{"formula": "PSeS₃", "sg": "P2₁/c", "xc": "r2SCAN+rVV10", "Bader volume averaged over P sites [Å^3]": 11.6, "Bader volume averaged over Se sites [Å^3]": 27.1, "Bader volume averaged over S sites [Å^3]": 29.8}
{"formula": "CaI₂·2H₂O", "sg": "C2/m", "xc": "r2SCAN+rVV10", "atomic volume [Å^3/atom]": 19.6}